CuTi₅S₁₀ (space group P-1) by r²SCAN → EFG Vzz (Cu) 1.07 ×10²¹ V/m², EFG asymmetry parameter η at the Cu site 0.05, Cu NQCC (absolute value) 5.70 MHz, maximum copper nuclear quadrupole resonance (NQR) frequency 2.85 MHz
α-tungsten by r²SCAN → bulk modulus 322 GPa; vs experimental value: bulk modulus = 310 GPa (bcc, 298 K)